DFT results

Within LDA, monoclinic GaAlO<sub>3</sub> (C2/m, monoclinic) is found to have an a of 11.91 Å, a cell length b of 2.939 Å, a c of 5.683 Å, a mass per unit volume of 4.982 g cm⁻³, an average nearest-neighbor distance ⟨d<sub>NN</sub>⟩ of 1.832 Å and a conventional-cell β of 104.2 °. Within PBEsol, a neutral Ba vacancy defect in tetragonal BaSe (I4/mmm, tetragonal) (under -0.75% of biaxial strain in the (001) plane, 32-atom cell) is found to have a computed largest eigenvalue gap in the neighborhood of the Fermi level of 1.956 eV and a computed energy gap between occupied and unoccupied states of 0.000 eV. In the lab, undoped BaSe (Fm-3m) shows a band gap of 3.7 eV. L10 NiCu was studied in PET-MAD-S 1.6 (machine-learned potential), where its cell volume per atom equals 11 Å3/atom. Within HSE06@PBE, the (100) surface plane of orthorhombic SiGe (Pmma, orthorhombic) (11.9 Å film, hydrogen-capped) is found to have a computed minimum direct energy gap of 1.641 eV. Within MACE-MPA-0 (machine-learned potential), orthorhombic Fe<sub>5</sub>CoNi<sub>2</sub> (Cmm2, orthorhombic) is found to have an E<sub>f</sub> of 0.0 eV per atom. Within PBE, a neutral Se antisite on the W site in VWS2Se2 (P3m1) (simulation box of 24 atoms) is found to have an electronic DOS in a window of about ±0.4 eV centered on the Fermi energy of 0.437 states/eV per atom, a degree of spin polarisation around E<sub>F</sub> of -15.98 %, a total spin magnetic moment of the cell of 3.185 Bohr magnetons and a max. atomic spin moment m<sub>s</sub> of 0.981 Bohr magnetons. Within PBEsol, the (101) surface plane of tetragonal HfWO<sub>4</sub> (P4/mmm, tetragonal) (8.6 Å film) is found to have a computed E<sub>gap</sub> of 0.0 eV. orthorhombic SiC (Ama2, orthorhombic) was studied in PBE, where its electronic DOS in a window of about ±0.4 eV centered on the Fermi energy equals 0.177 states/eV per atom. The (010) surface of ZrRuP (Pnma) (3.9 Å film) was studied in vdW-DF-C09, where its work function equals 3.9 eV. YAl2InN4 (Pmmm) was studied in PBEsol, where its mass per unit volume equals 5.768 g cm⁻³, its average nearest-neighbor distance ⟨d<sub>NN</sub>⟩ equals 2.222 Å, its a equals 3.181 Å, its cell length b equals 4.528 Å, its c equals 6.270 Å and its average distance from Y to its 6 nearest neighbors equals 2.263 Å. Within r2SCAN, a K-on-Ba substitution in orthorhombic Ba<sub>2</sub>ZrTaO<sub>6</sub> (Cmmm, orthorhombic) (1 in 6) is found to have an electronic DOS in a window of about ±0.4 eV centered on the Fermi energy of 0.159 states/eV per atom. Within PBEsol+D3, Cu (Fm-3m) is found to have an electronic DOS in a window of about ±0.2 eV centered on the Fermi energy of 0.291 states/eV per atom and a mean Fermi velocity ⟨v<sub>F</sub>⟩ of 11.75 10⁵ m/s.